DFT results

Cs4AuH3 in Pmmm, Hg substituting for Au, 1 in 4 | HSE06 | calculated largest energy gap near the Fermi level 2.077 eV | calculated ε(lowest unoccupied) − ε(highest occupied) 0.000 eV
monoclinic Mg2GeSi2O8 in C2/m, neutral germanium-on-magnesium antisite (GeMg), 26 atoms per supercell | HSE06 | calculated largest energy gap near the Fermi level 2.862 eV | calculated ε(lowest unoccupied) − ε(highest occupied) 2.862 eV